First-principles data

Q: What does r2SCAN+D4 give for Hg3MoO4 (C2/m)?
A: The total magnetic moment per atom is 0.00 μB per atom.

Q: What does r2SCAN+U give for Li2OsVO6 (R3)?
A: The volume is 9.5 Å^3/atom.

Task: estimate the r2SCAN+rVV10 result for ordered Ga0.5Al0.5P (P-4m2).
Answer: total magnetic moment per atom 0.00 μB per atom

Task: estimate the r²SCAN result for LuBe2Si2 (I4/mmm).
Answer: volume 14.2 Å^3/atom

Q: What does HSE give for NaB4F13 (P1)?
A: The computed bandgap is 10.54 eV.

Q: What does r²SCAN give for Mn5Ge2P (Cmcm) (remark: the magnetic order is undecided)?
A: The largest local moment is 3.33 Bohr magnetons, the magnetic polarization J is 1.61 T, the magnitude of the spin polarization at the Fermi level is 11 % and the energetic preference for ferromagnetism over the lowest-lying alternative ordering is 3 meV per magnetic atom.

Task: estimate the HSE result for LiCuTe (R-3m).
Answer: computed smallest direct gap 2.27 eV

Task: estimate the r2SCAN+rVV10 result for Co3FeSe8 (R-3).
Answer: largest local moment 1.11 Bohr magnetons, magnetic polarization J 0.18 T, magnitude of the spin polarization at the Fermi level 98 % and energetic preference for ferromagnetism over the lowest-lying alternative ordering 49 meV per magnetic atom